Computed values

GeSc2SeTe3 (space group Imm2); LDA; formation energy per atom -0.9 eV atom⁻¹
CsCl-type NiMn(110) slab, film 8.3 angstroms in thickness; r²SCAN (remark: doubtful: it includes the strain energy of another functional's geometry); surface energy 2.0 J m-2
ScInSi2O7 (space group C2), Sn substituting for In, 1 in 4; PBEsol; total magnetization of the cell 1 μB; maximum site-projected spin moment 0.165 μB
Al5P3As2 (space group Imm2); PET-OMat-S (machine-learned potential); Hill shear modulus 43.56 GPa; modulus of elasticity (Hill average) 109.6 GPa; Hill-averaged Poisson ratio 0.259; calculated Vickers hardness (empirical relation) 6.577 GPa; longitudinal sound speed in the polycrystalline material 6.832 km s⁻¹; S-wave velocity of the polycrystalline material 3.898 km s⁻¹